LC-ωPBE-D3(BJ)/SMD//B3LYP-D4 with no outer waters predicts that the aqueous conversion of [Si(C9H6NO)(OH)4]⁻ (trigonal bipyramidal, singlet, ligand bound by 1 phenolic O) to [SiO(C9H6NO)(OH)2]⁻ (tetrahedral, singlet, ligand bound by 1 phenolic O) (balanced by liquid water; ligand, in any protonation state: 8-hydroxyquinolinate) (remark: not checked against measurements) has a standard Gibbs energy change at 25 °C of -4.9 kJ/mol.
r2SCAN predicts that an O atom (bonded to 2 Ga and 1 Zn; 2.64 Å from the defect) at an O vacancy (charge +2; the missing O was bonded to 2 Ga and 1 Zn; nearest metals Zn at 2.4 Å, Ga at 2.5 Å, Ga at 2.8 Å, Ga at 2.9 Å and Zn at 3.3 Å) in gallium zinc oxide (amorphous, 2 Ga per 1 Zn) (remark: not checked against measurements; a learned potential made the glass; without the cell's charged background, about 0.2 eV higher per unit of positive charge; with the core hole its sign may differ) has an initial-state O 1s binding-energy shift (relative to its element's mean in the defect-free film) of 0.33 eV and an initial-state O 1s binding-energy shift (relative to the same atom without the defect) of 0.40 eV.